Calculated properties

Co impurity at the (202̄1) symmetric tilt boundary with [12̄10] tilt axis in hexagonal close-packed Ru, substituting for Ru 2.2 Å from the boundary plane, one solute atom per 0.72 nm² by r²SCAN (remark: this method missed its lab check) -> dopant or impurity segregation energy, bulk Ru substitutional site as zero (negative if trapped) -0.16 eV